First-principles data

spinel Ni2GeO4, biaxial ε∥ = -0.8%, (001) plane
functional: PET-OMat-S (machine-learned potential)
volume: 10 Å³ per atom

ordered BaAl2As0.5P1.5 (P21), -1% [100] uniaxial strain
functional: PBE+D4
mean electron mass: 0.49 electron masses

ordered Al0.125In0.875P (P-6m2)
functional: PBE+D3(BJ)
volume: 28 Å³ per atom

T′-La4Ni3O8, biaxial ε∥ = +2%, (001) plane
functional: PBE
remark: doubtful
density of states within about 0.4 eV of the Fermi level: 0.296 states/eV per atom
spin polarisation near the Fermi level: -46.24 %